Q: What does HSE06 give for F_O–Zr_Hf in baddeleyite-type hafnium dioxide (charge 0, spin 1/2, on the O site with 3 Hf at a mean 2.08 Å, about C1 symmetry, nucleus: Hf with 7 O at 2.04 to 2.25 Å, 5.79 Å from the atom with the most spin) (remark: hardly checked against measurements for such a metal; the isotropic part lacks core polarization)?
A: The isotropic ¹⁷⁷Hf hyperfine coupling a is 4.95 MHz and the axial ¹⁷⁷Hf hyperfine coupling b (A∥ = a + 2b) is -0.15 MHz.